Simulation summary

According to r2SCAN, NiRh4Ir4 in I4/mmm has a number of electrons in occupied 3d states per Ni atom of 8.7, an occupied Ni 3d band center relative to the Fermi level of -2.14 eV, a number of electrons in occupied 4d states per Rh atom of 8.2, an occupied Rh 4d band center relative to the Fermi level of -3.27 eV, a number of electrons in occupied 5d states per Ir atom of 7.8 and an occupied Ir 5d band center relative to the Fermi level of -3.89 eV.

At the r2SCAN level, GaRh2Y in R-3m, rhombohedral (remark: metallic, and in good metals electrons carry most of the heat) shows a B/G of 2.49, a longitudinal wave velocity of 5.19 km s⁻¹, a transverse sound velocity of 2.65 km s⁻¹, a v_m of 2.97 km s⁻¹, a Debye temperature (Θ_D) of 343 K and a minimum lattice thermal conductivity κ_min of 0.88 W/mK.

At the r2SCAN level, V5Mo2Rh in I4/mmm shows a real part of the dielectric constant at a wavelength of 633 nm of -6.2 and an imaginary permittivity ε″ at 633 nm of 30.

At the r2SCAN level, L21 GaTiFe2 shows a Bader partial charge averaged over Fe sites of -0.41 e, a Bader partial charge averaged over Ti sites of 1.19 e and a Bader partial charge averaged over Ga sites of -0.37 e.

At the r2SCAN level, RhBaAsF in P4/nmm, tetragonal shows a mean atomic volume of 20.7 Å3/atom.

According to r2SCAN, La3Zn2Si3 in Cmcm has a real part of the dielectric constant at a wavelength of 633 nm of 2.6 and an imaginary permittivity ε″ at 633 nm of 16.

At the r2SCAN level, ScRb2Si4O10F in I4/m, tetragonal shows a Bader partial charge averaged over Rb sites of 0.88 e, a Bader partial charge averaged over Sc sites of 2.23 e, a Bader partial charge averaged over Si sites of 3.34 e, a Bader partial charge averaged over O sites of -1.66 e and a Bader partial charge averaged over F sites of -0.80 e.

At the r2SCAN+U+rVV10 level, CsYVCl6 in P312 shows a VB1–VB2 splitting in the spin channel of the VBM of 0.00 eV and an energy separation between the spin-up and spin-down valence-band maxima of 2.44 eV.